Simulation summary

At the HSE06 level, a substitutional yttrium impurity at the cadmium site in chalcopyrite As2CdSi (I-42d) (1 out of 8) (remark: doubtful) shows a cell spin magnetic moment of 0.498 μB and a maximum atom-resolved spin moment of 0.054 μB. According to r²SCAN+SOC, the (101) surface of Zr4GeSi (P4/mcc) (6.2 Å film) has an electron work function of 3.24 eV. At the PBEsol level, rhombohedral Ca2Pd6Si (R-3m) shows an electronic density of states near the Fermi level (within about 0.4 eV) of 0.242 states/eV per atom. At the SOGGA level, La substituting for Ba in Ba2Au (I4/mmm) (1 in 18) shows an electronic density of states near the Fermi level (within about 0.4 eV) of 0.950 states/eV per atom. According to HSE06, a neutral F interstitial in AgHgF6 (P-1) (32-atom cell, from the pure elements) (remark: doubtful: it includes the strain energy of another functional's geometry) has an E_f of 0.62 eV. According to HSE06, a (11-20) slab of rhombohedral AlAuS2 (R-3m) (d_slab = 12.3 Å) has a calculated smallest valence-to-conduction band gap at the same k-point of 2.797 eV. At the PBEsol level, the (010) surface of UReB4 (Cmmm) (13.9 Å film) shows an electronic density of states near the Fermi level (within about 0.2 eV) of 0.695 states/eV per atom. At the PET-OMat-S (machine-learned potential) level, a substitutional nickel impurity at the gold site in cubic AuInPtY (F-43m) (1 out of 8) shows an energy of substitution of 0.69 eV. At the r2SCAN level, the (100) surface of NiSi (Pmmn) (8.8 Å film) shows an electron work function of 4.85 eV. In experiments on NiSi (Pnma), the work function is 4.84 eV. According to r2SCAN, InAl2PAs2 (P3m1) has an a of 4.052 angstrom and a c-axis lattice parameter of 20.09 angstrom. According to SCAN+rVV10, a (0 1 0) slab of monoclinic AuCdKS2 (P2/c) (d_slab = 10.7 Å) has a valence band maximum below the vacuum level of 5.15 eV. At the PBEsol level, a (3 1 1) slab of L12 Pt3Sn (Pm-3m) (d_slab = 6.0 Å) shows a calculated electronic band gap of 0.00 eV. According to r²SCAN+SOC, Y6As5Bi (C2/m) has a calculated electronic band gap of 0.00 eV. At the mBEEF level, a (1 0 0) slab of tetragonal Ir2PdSi2 (P4/mbm) (d_slab = 17.5 Å) shows an electronic density of states near the Fermi level (within about 0.2 eV) of 0.407 states/eV per atom. According to PBEsol, a (1 0 0) slab of tetragonal FeGe3V4 (I4/mcm) (d_slab = 9.4 Å) has an electronic density of states near the Fermi level (within about 0.2 eV) of 1.014 states/eV per atom, a spin polarization around the Fermi energy of -1.63 % and a maximum atom-resolved spin moment of 1.964 μB. At the r²SCAN+rVV10 level, a (1 1 0) slab of tetragonal CrN5Ti2Zr2 (I4/mmm) (d_slab = 6.6 Å) shows a calculated electronic band gap of 0.00 eV.